| crystal | symmetry | functional | result |
|---|---|---|---|
| Ta<sub>2</sub>Mn<sub>3</sub>Fe | P4/mmm | r2SCAN | net moment 0.00 μB per atom |
| magnesium orthotellurate | R3 | r²SCAN+rVV10 | bulk modulus 155 GPa |